Calculated properties

Crystal  Symmetry  System  Method  Remark  Result
InGaS2  P21/m  +1.6% biaxial strain in the (010) plane  DFT-LDA  -  ΔE vs. the undeformed cell 1.716 meV per atom; mean biaxial stress (tension positive) 0.761 GPa
B1 N1  Fmm2  +6.75% shear, axes [001] and [100]  r²SCAN+rVV10  -  ΔE vs. the undeformed cell 45.84 meV per atom; τ_shear 24.40 GPa
Al6 Si5  R3̄c  -0.8% equibiaxial strain in (0001)  WC  -  ΔE vs. the undeformed cell 1.222 meV per atom; mean biaxial stress (tension positive) -1.277 GPa
CsCaP  P4/nmm  -0.5% biaxial strain in the (001) plane  r2SCAN meta-GGA  -  ΔE vs. the undeformed cell 0.256 meV per atom; mean biaxial stress (tension positive) -0.237 GPa
K3 O4 V1  I4̄2m  -2% equibiaxial strain in (001)  DFT (PBEsol)  -  ΔE vs. the undeformed cell 1.886 meV per atom; mean biaxial stress (tension positive) -0.801 GPa
delafossite PtCoO₂  -  +2.4% equibiaxial strain in (0001)  DFT (PBEsol)  -  ΔE vs. the undeformed cell 15.54 meV per atom; mean biaxial stress (tension positive) 9.896 GPa
Cd2 Hg1 Se4 Zn1  Cm  (001) biaxial strain, ε_∥ = +1.6%, ε_⊥ = 0  DFT-LDA  -  ΔE vs. the undeformed cell 5.153 meV per atom; mean biaxial stress (tension positive) 1.906 GPa
AgSnGaF6  P3  -3% biaxial strain in the (0001) plane  PBEsol+D3(BJ)  doubtful: this method may have relaxed the cell to another structure than the given one  ΔE vs. the undeformed cell 7.666 meV per atom; mean biaxial stress (tension positive) -3.390 GPa
Pb3 S1 Se1 Te2 Zn1  Pm  uniaxial ε_[001] = +2.4%, ε_⊥ = 0  DFT (PBEsol)  -  ΔE vs. the undeformed cell 2.670 meV per atom; axial stress under uniaxial loading (tensile positive) 1.146 GPa
Cd1 Mg1 Te2  P4̄m2  (001) biaxial strain, ε_∥ = +2.4%, ε_⊥ = 0  AM05  -  ΔE vs. the undeformed cell 9.146 meV per atom; mean biaxial stress (tension positive) 1.715 GPa
Mn2 Os1 Si1  Pmmm  -1.2% equibiaxial strain in (100)  MACE-MPA-0 (machine-learned potential)  -  ΔE vs. the undeformed cell 3.049 meV per atom; mean biaxial stress (tension positive) -3.240 GPa
Pt3 Si3 Ti2 Zr1  P3m1  -1% equibiaxial strain in (0001)  PET-OMat-S (machine-learned potential)  -  ΔE vs. the undeformed cell 3.234 meV per atom; mean biaxial stress (tension positive) -2.960 GPa
Ge5 N8 Si1  F4̄3m  (111) biaxial strain, ε_∥ = +1.5%, ε_⊥ = 0  PET-OMat-S (machine-learned potential)  -  ΔE vs. the undeformed cell 7.851 meV per atom; mean biaxial stress (tension positive) 8.220 GPa
Al2 Ga1 P3  I4̄m2  under uniaxial strain of +1.2% in the [001] direction  r2SCAN meta-GGA  -  ΔE vs. the undeformed cell 0.868 meV per atom; axial stress under uniaxial loading (tensile positive) 1.184 GPa
As3 I4 P1 Te4  P3m1  uniaxial ε_[11̄00] = +2.4%, ε_⊥ = 0  r²SCAN+D3(BJ)  -  ΔE vs. the undeformed cell 3.805 meV per atom; axial stress under uniaxial loading (tensile positive) 1.565 GPa
thortveitite-type In₂Si₂O₇  -  under uniaxial strain of -1.6% in the [010] direction  r2SCAN meta-GGA  -  ΔE vs. the undeformed cell 1.359 meV per atom; axial stress under uniaxial loading (tensile positive) -2.255 GPa